[r2SCAN+rVV10] amorphous SiO₂ surface bearing 4.1 OH groups per nm², reaction O-H* + Hf(MeCp)2Me(OMe) → O-Hf(MeCp)2Me* + MeOH (Hf(MeCp)2Me(OMe) = methoxo(methyl)bis(methylcyclopentadienyl)hafnium) at a full inhibitor layer of trimethoxy(propyl)silane (bound by Si(nPr)(OMe)3 + H* → SiC5H13O2* + CH4O; 2.8 per nm²), less one molecule per cell,, cell footprint 1.45 nm² (remark: one patch of a glass that a learned potential made; the slab has a lower form): shorter reacting H-O distance at the transition state = 1.14 Å, reacting H-O distance at the transition state (longer of two) = 1.27 Å, shorter reacting Hf-O distance at the transition state = 2.12 Å, reacting Hf-O distance at the transition state (longer of two) = 2.61 Å